{"formula": "B33 HfPt", "sg": "Cmcm", "xc": "DFT-r2SCAN", "resistivity times mean free path along worst axis [×10⁻¹⁶ Ω m²]": 20.9}
{"formula": "C15H13Cl4N3Zn", "sg": "Imm2", "xc": "r2SCAN+rVV10", "mean Bader charge (N) [e]": -1.33, "mean Bader charge (H) [e]": 0.18, "mean Bader charge (Zn) [e]": 1.16, "mean Bader charge (C) [e]": 0.22, "mean Bader charge (Cl) [e]": -0.70}
{"formula": "Na2Cu(C5O5)2·6H2O", "sg": "P-1", "xc": "r2SCAN+rVV10", "electron mass (at 5° from b) [m_e]": 6.5}
{"formula": "Pm5SmN6", "sg": "C2/m", "xc": "DFT-r2SCAN", "distance to the next valence band [eV]": 0.00}
{"formula": "Sr2GeTe2S2", "sg": "P2_1/m", "xc": "r2SCAN+rVV10", "gap slope with pressure [meV/GPa]": -98.1, "calculated gap slope with log volume [eV]": 3.53, "calculated least direct gap slope with log volume [eV]": 2.11, "hydrostatic bulk modulus [GPa]": 36.0}
{"formula": "AgInTe2", "sg": "P-4m2", "xc": "r2SCAN+rVV10", "band centre from the valence band top (filled shells, Te 5s) [eV]": -11.33, "electrons per atom (filled shells, Te 5p)": 4.5, "band centre from the valence band top (filled shells, Te 5p) [eV]": -2.73}
{"formula": "PdPt2Ag", "sg": "R-3m", "xc": "DFT-r2SCAN", "elastic constant (C11) [GPa]": 346, "elastic constant (C12) [GPa]": 154, "elastic constant (C13) [GPa]": 136, "elastic constant (C33) [GPa]": 287, "elastic constant (C44) [GPa]": 37.4, "elastic constant (C14) [GPa]": 14.1}
{"formula": "SrCoIrGe2", "sg": "I-4m2", "xc": "DFT-r2SCAN", "states at Fermi level with spin-orbit coupling [per eV per atom]": 0.29}
{"formula": "Y5Rh2Sn", "sg": "I4/mcm", "xc": "DFT-r2SCAN", "mean interband ε2 from 800 to 2500 nm": 33}
{"formula": "MnSnF6", "sg": "Fm-3m", "xc": "r2SCAN with spin–orbit coupling", "magnetic anisotropy constant [MJ/m³]": -0.043, "magnetic anisotropy energy [meV per magnetic atom]": -0.037}
{"formula": "ScHfPSe", "sg": "R3m", "xc": "DFT-r2SCAN", "formation energy [eV/atom]": -1.56}
{"formula": "HfMn", "sg": "Fd-3m", "xc": "DFT-r2SCAN", "magnetisation [T]": 0.003, "spin polarisation at Fermi level [%]": -2}